Na2MoF6 (P-31m)
functional: PBEsol
net moment: 0.22 μB/atom